low-density amorphous InGaZnO₄ (5.24 g/cm³), H atom (of a hydroxyl; nearest O at 0.970 and 2.13 Å; its O has Zn at 2.12 Å (which has 4 O), In at 2.25 Å (5 O), In at 2.40 Å (6 O)) at interstitial H (charge +1; as a hydroxyl; nearest metals In at 2.8 Å, Zn at 2.9 Å, In at 3.0 Å, Zn at 3.0 Å and In at 3.1 Å) by LAK on r²SCAN geometries (remark: such values missed their lab check, which had only other elements; a learned potential made the glass; includes a lasting rearrangement of the glass) -> C_Q (e²qQ/h) of ²H 0.284 MHz, EFG asymmetry parameter η 0.01